DFT results

formula & symmetry & case & method & result \\
\hline
LiZr3 & I4/mmm & neutral Li vacancy, 32-atom cell & DFT-r2SCAN & average outward displacement of the defect's nearest neighbors -0.031 angstrom; maximum host-atom displacement 0.179 angstrom \\
FeIr$_{2}$Ni(100) surface & #119 & 3.6 Å slab & DFT-PBEsol & work function 5.1 eV \\